DFT results

TiCu3 (P63/mmc), Zn substituting for Cu, 1 in 18; DFT-PBEsol; substitution energy -0.30 eV
Hg1 S3 Se1 Zn3 (#160), (11-20) face, 7.8 Å film; HISS; calculated smallest direct gap 3.053 eV